First-principles data

1. bare m-HfO₂(001) surface, surface O atom (bonded to Hf, and to Cl of the adsorbate; 0.6 Å above the adsorbate-free surface's top heavy atom) beside reacted ClF3 (split into ClF (on O) and 2 × F (on Hf)), coverage 0.95 per nm²: r²SCAN ΔSCF on r²SCAN+rVV10 geometries (remark: its lab check passed, but had no case like this; the surface is metastable, as it has a lower form; other products may be lower) binding energy Eb of the oxygen 1s level with respect to the vacuum level of the surface without adsorbates (calibrated to one measured line) 538.36 eV, binding energy offset of the oxygen 1s photoemission peak from the substrate's own peak 2.31 eV, initial-state component of the O 1s binding energy shift with respect to the substrate line 1.70 eV, final-state contribution to the O 1s core-level shift relative to the substrate peak 0.61 eV
2. (0001)-oriented hexagonal La₂O₃ with a hydroxylated surface carrying 10.0 OH sites per nm², surface O atom (bonded to H and 2 La, and to Ta of the adsorbate; 0.1 Å above the adsorbate-free surface's top heavy atom) beside the adsorbed product of the step O-Ta(NtBu)(NEt2)2* + H2O → O-Ta(NtBu)(NEt2)(OH)* + HNEt2 (earlier: Ta(NtBu)(NEt2)3 binds at O-H and loses NEt2 as HNEt2), coverage 0.83 per nm²: PBEsol ΔSCF on r²SCAN+rVV10 geometries (remark: its lab check passed, but had no case like this; one of several forms of this termination; the surface is metastable, as it has a lower form; the product may have lower forms; a little less sure, as it converged slowly) binding energy Eb of the oxygen 1s level with respect to the vacuum level of the surface without adsorbates (calibrated to one measured line) 534.75 eV
3. hydroxylated wurtzite ZnO(10-10), with 3.0 terminal OH, 3.0 bridging OH and 3.0 H2O per nm², surface O atom (bonded to H, and to Mo of the adsorbate; donating an H bond to O; 2.3 Å above the adsorbate-free surface's top heavy atom) beside reacted MoO2Cl2 (split into ClHMoO3 (with OH from the slab, with no bond to the surface) and Cl (on Zn)), coverage 0.75 per nm²: HSE06 ΔSCF on r²SCAN+rVV10 geometries (remark: its lab check passed, but had no case like this; other products may be lower; less sure, as electrons probably drifted into a level that the hole pulls down) binding energy Eb of the oxygen 1s level with respect to the vacuum level of the surface without adsorbates (calibrated to one measured line) 536.81 eV, binding energy offset of the oxygen 1s photoemission peak from the substrate's own peak 1.86 eV
4. F-terminated amorphous Al₂O₃ (7.2 F nm⁻²), O atom (bonded to C, and to Al of the surface) of intact adsorbed hexafluoroacetylacetone (enol), coverage 0.90 per nm²: HSE06 ΔSCF on r²SCAN+rVV10 geometries (remark: its lab check passed, but had no case like this; one small patch, and a learned potential made the glass; the surface is metastable, as it has a lower form) binding energy Eb of the oxygen 1s level with respect to the vacuum level of the surface without adsorbates (calibrated to one measured line) 539.36 eV, binding energy offset of the oxygen 1s photoemission peak from the substrate's own peak 1.64 eV
5. (101)-oriented α-cristobalite SiO₂ with a single-silanol surface concentration of 4.9 × 10¹⁴ cm⁻², O atom (in C3H9O2Si; bonded to C and Si; accepting an H bond from O; one of 2 alike) of the adsorbed product of the step O-H* + SiMe(OMe)3 → O-SiMe(OMe)2* + MeOH, coverage 0.61 per nm²: HSE06 ΔSCF on r²SCAN+rVV10 geometries (remark: its lab check passed, but had no case like this; the product may have lower forms) binding energy Eb of the oxygen 1s level with respect to the vacuum level of the surface without adsorbates (calibrated to one measured line) 538.43 eV, binding energy offset of the oxygen 1s photoemission peak from the substrate's own peak 0.48 eV
6. AlN(0001), with OH on three in four of the top Al atoms and H2O on the rest, surface O atom (bonded to H and Al; accepting an H bond from O, donating an H bond to Cl; 0.1 Å below the adsorbate-free surface's top heavy atom) beside reacted SiH2Cl2 (split into ClH2Si (on O) and Cl (with no bond to the surface)), coverage 1.00 per nm²: PBEsol ΔSCF on r²SCAN+rVV10 geometries (remark: its lab check passed, but had no case like this; the slab has an unscreened polarization field; the surface is metastable, as it has a lower form; the slab's own field lowers the top's lines by roughly 0.55 eV against the substrate's; other products may be lower) binding energy Eb of the oxygen 1s level with respect to the vacuum level of the surface without adsorbates (calibrated to one measured line) 535.95 eV
7. bare Mo(110), O atom (bonded to S, and to 2 Mo of the surface; one of 2 alike) of intact adsorbed SO2, coverage 0.89 per nm²: PBEsol ΔSCF on r²SCAN+rVV10 geometries (remark: at best metastable, as a reacted form is lower) O 1s binding energy (referenced to the Fermi level, calibrated to one measured line) 531.18 eV
8. clean Ru(0001) surface, O atom (bonded to C and Si) of intact adsorbed (3-aminopropyl)triethoxysilane, coverage 0.63 per nm²: r²SCAN ΔSCF on r²SCAN+rVV10 geometries (remark: its lab check passed, but had no case like this; the hole is probably overscreened in this small cell; a charge-transfer final state, so the main line may lie higher) O 1s binding energy (referenced to the Fermi level, calibrated to one measured line) 533.36 eV
9. a-Ta₂O₅ (4.7 OH/nm²), surface O atom (bonded to 2 Ta, and to Ti of the adsorbate; 1.7 Å below the adsorbate-free surface's top heavy atom; one of 2 alike) beside the adsorbed product of the step O-H* + TiCl4 → O-TiCl3* + HCl, coverage 0.79 per nm²: PBEsol ΔSCF on r²SCAN+rVV10 geometries (remark: its lab check passed, but had no case like this; one small patch, and a learned potential made the glass; the surface is metastable, as it has a lower form; the product may have lower forms) binding energy Eb of the oxygen 1s level with respect to the vacuum level of the surface without adsorbates (calibrated to one measured line) 535.22 eV, binding energy offset of the oxygen 1s photoemission peak from the substrate's own peak -0.12 eV
10. pristine β-Si₃N₄(0001), O atom (bonded to H and O, and to Si of the surface) of intact adsorbed H2O2, coverage 0.67 per nm²: HSE06 ΔSCF on r²SCAN+rVV10 geometries (remark: its lab check passed, but had no case like this; the surface is metastable, as it has a lower form; at best metastable, as a reacted form is lower; less sure, as electrons probably drifted into a level that the hole pulls down) binding energy Eb of the oxygen 1s level with respect to the vacuum level of the surface without adsorbates (calibrated to one measured line) 541.31 eV
11. Ti₃AlC(001)/m-HfO₂(001)/Ti₃AlC(001) stack, O atom (bonded to 2 Hf at 2.02 to 2.05 Å and 1 Y at 2.27 Å; bonded to the added Y; 4.8 Å into the monoclinic HfO2(001) from the electrode's outer plane) at Y on Hf's site (2.9 Å into the monoclinic HfO2(001) from the electrode's outer plane) in a stack: LAK ΔSCF on r²SCAN geometries (remark: atoms' shifts narrowly missed their lab check; one small model of the interface; the stack's own moments are left out; the oxide's binding energies are probably too high) O 1s BE (vs. EF, calibrated to one measured line) 531.18 eV
12. pristine InP (110) facet, O atom (bonded to H and C; donating an H bond to O) of intact adsorbed hexafluoroacetylacetone (enol), coverage 0.68 per nm²: HSE06 ΔSCF on r²SCAN+rVV10 geometries (remark: its lab check passed, but had no case like this) binding energy Eb of the oxygen 1s level with respect to the vacuum level of the surface without adsorbates (calibrated to one measured line) 537.16 eV
13. clean Pd(111) surface, O atom (in CO; bonded to C) of reacted W(CO)6 (split into C5O5W (on Pd) and CO (on Pd)), coverage 0.95 per nm²: PBEsol ΔSCF on r²SCAN+rVV10 geometries (remark: its lab check passed, but had no case like this; other products may be lower) O 1s binding energy (referenced to the Fermi level, calibrated to one measured line) 530.76 eV
14. OH-terminated anatase TiO₂(001) (4.7 terminal OH nm⁻²), O atom (in C2H7O3Ti; bonded to H and Ti; accepting an H bond from O, donating an H bond to O) of the adsorbed product of the step O-Ti(OMe)3* + H2O → O-Ti(OH)(OMe)2* + MeOH (earlier: Ti(OMe)4 monomer binds at O-H and loses OMe as MeOH), coverage 0.78 per nm²: r²SCAN ΔSCF on r²SCAN+rVV10 geometries (remark: its lab check passed, but had no case like this; the real surface's full reconstruction is left out; the product may have lower forms) binding energy Eb of the oxygen 1s level with respect to the vacuum level of the surface without adsorbates (calibrated to one measured line) 536.72 eV, binding energy offset of the oxygen 1s photoemission peak from the substrate's own peak 1.07 eV, initial-state component of the O 1s binding energy shift with respect to the substrate line -0.26 eV, final-state contribution to the O 1s core-level shift relative to the substrate peak 1.33 eV
15. Ge(100)-(2×1) with one OH and one H coadsorbed on each dimer in a non-alternating arrangement along the row, O atom (in HO4Ru; bonded to Ru) of reacted RuO4 (turned into HO4Ru (with H from the slab, on Ge)), coverage 0.78 per nm²: r²SCAN ΔSCF on r²SCAN+rVV10 geometries (remark: its lab check passed, but had no case like this; other products may be lower; less sure, as electrons probably drifted into a level that the hole pulls down) binding energy Eb of the oxygen 1s level with respect to the vacuum level of the surface without adsorbates (calibrated to one measured line) 535.19 eV
16. amorphous SiO2 between W(110) electrodes with 1.8 more O per nm², O atom (bonded to 1 Si at 1.64 Å and 2 W at 2.05 to 2.24 Å; 2.1 Å from the defect's centre; 1.3 Å outside the electrode's outer plane) at a W vacancy (in the electrode's outer plane) in a stack: PBEsol ΔSCF on r²SCAN geometries (remark: atoms' shifts narrowly missed their lab check; one small model of the interface; the stack has a lower, rebuilt form; the oxide's binding energies are probably too high) O 1s BE (vs. EF, calibrated to one measured line) 531.75 eV